Simulation summary

Calculations on V$_{Nb}^{×}$ (site 4 of 4) in Nb$_{6}$BC$_{3}$ (C2, #5) (30-atom cell, chemical potentials of the pure elements) with r2SCAN meta-GGA yield a formation energy of 3.12 eV. Calculations on a neutral He interstitial in Na3PaF8 (I4/mmm) (24-atom cell, from the pure elements) with DFT (PBEsol) yield a formation energy of 0.28 eV. With DFT (PBE), we obtain for Ta$_{Nb}^{×}$ in TaNbAsP (Imm2, #44) (36-atom cell, chemical potentials of the pure elements) a formation energy of 0.25 eV. With PBE+D3(BJ), we obtain for Cu$_{i}^{×}$ in ZrS$_{2}$ (P$\bar{3}$m1, #164) (27-atom supercell at -4.5% equibiaxial strain parallel to (0001), S-rich growth conditions) a formation energy of -0.32 eV. Calculations on Cu$_{i}^{×}$ in Al$_{4}$P$_{3}$As (Amm2, #38) (32-atom cell, chemical potentials of the pure elements) with SevenNet-l3i5 (machine-learned potential) yield a formation energy of 0.87 eV. Calculations on Li$_{i}^{×}$ in Ba$_{2}$ZrNbO$_{6}$ (P4/mmm, #123) (30-atom cell, chemical potentials of the pure elements) with r2SCAN meta-GGA yield a formation energy of 1.66 eV. With DFT (PBEsol), we obtain for Pb$_{Sr}^{×}$ in Sr$_{2}$PbO$_{4}$ (Pbam, #55) (28-atom cell, chemical potentials of the pure elements) a formation energy of 3.90 eV. With PBEsol+D3(BJ), we obtain for a neutral Al-on-Cu antisite in fluorite-type Al2Cu (Fm-3m) (24-atom cell, Al-rich) (remark: doubtful: it includes the strain energy of another functional's geometry) a formation energy of 0.79 eV. With DFT (PBE), we obtain for V$_{Fe}^{×}$ in Fe$_{2}$O$_{3}$ (R$\bar{3}$c, #167) (supercell of 40 atoms, under iron-rich conditions) (remark: doubtful) a formation energy of 1.18 eV. With DFT (PBE), we obtain for V$_{S}^{×}$ (next to 1 Li and 3 Zr) in LiCuZr$_{4}$S$_{8}$ (I$\bar{4}$m2, #119) (28-atom cell, chemical potentials of the pure elements) a formation energy of 3.45 eV. Calculations on V$_{In}^{×}$ in YCdInO$_{4}$ (R3m, #160) (28-atom cell, chemical potentials of the pure elements) with DFT (PBE) (remark: doubtful: it includes the strain energy of another functional's geometry) yield a formation energy of 7.92 eV. With PET-OMat-S (machine-learned potential), we obtain for a neutral Mn-on-Co antisite in MnCoNi6 (P4/mmm) (32-atom cell, from the pure elements) a formation energy of -0.57 eV. Calculations on Se$_{W}^{×}$ (next to 2 S and 4 Se) in NbW$_{3}$S$_{4}$Se$_{4}$ (Pm, #6) (24-atom cell, chemical potentials of the pure elements) with DFT-LDA (remark: doubtful: it includes the strain energy of another functional's geometry) yield a formation energy of 5.19 eV. Calculations on V$_{Pd}^{×}$ (next to 3 Al and 6 Y) in YPdAl (P31m, #157) (27-atom cell, chemical potentials of the pure elements) with r2SCAN meta-GGA yield a formation energy of 2.28 eV. With DFT (PBE), we obtain for Pt$_{Ti}^{×}$ (site 2 of 4) in TiPtSi$_{2}$ (Pm, #6) (32-atom cell, chemical potentials of the pure elements) (remark: doubtful: it includes the strain energy of another functional's geometry) a formation energy of -0.87 eV. With DFT (PBE), we obtain for V$_{N}^{×}$ (next to 2 Ge and 1 Si) in Ge$_{3}$Si$_{3}$N$_{8}$ (P$\bar{6}$, #174) (28-atom cell, chemical potentials of the pure elements) a formation energy of 2.84 eV. With DFT (PBEsol), we obtain for Al$_{Ga}^{×}$ in Al$_{2}$GaAs$_{3}$ (Cc, #9) (36-atom cell, chemical potentials of the pure elements) a formation energy of -0.26 eV. With RPBE, we obtain for V$_{O}^{×}$ (site 2 of 5) in Bi$_{2}$Se$_{3}$O$_{10}$ (C2/c, #15) (30-atom cell, chemical potentials of the pure elements) a formation energy of -0.29 eV. Calculations on V$_{Ge}^{×}$ (next to 1 C) in Ge$_{3}$C (R3m, #160) (supercell of 28 atoms, under germanium-rich conditions) with DFT (PBEsol) yield a formation energy of -0.35 eV. With PET-OMAD-S (machine-learned potential), we obtain for V$_{Si}^{×}$ (6-fold site) in Si$_{2}$GeN$_{4}$ (Imma, #74) (28-atom cell, chemical potentials of the pure elements) a formation energy of 8.69 eV. Calculations on Al$_{In}^{×}$ (site 1 of 2) in In$_{2}$Ga$_{3}$AlN$_{6}$ (P3m1, #156) (36-atom cell, chemical potentials of the pure elements) with DFT (PBE) yield a formation energy of -3.46 eV. With DFT (PBEsol), we obtain for V$_{Si}^{×}$ in Ti$_{2}$SiGe (Pmmm, #47) (32-atom cell, chemical potentials of the pure elements) a formation energy of 2.10 eV. With r2SCAN+D3(BJ), we obtain for O$_{i}^{×}$ in PtTe$_{2}$ (P$\bar{3}$m1, #164) (supercell of 27 atoms, under tellurium-rich conditions) a formation energy of -0.08 eV. Calculations on a neutral Si vacancy in 3C-SiC (F-43m) (54-atom cell, C-rich) with DFT (PBE) (remark: doubtful: it includes the strain energy of another functional's geometry) yield a formation energy of 6.77 eV.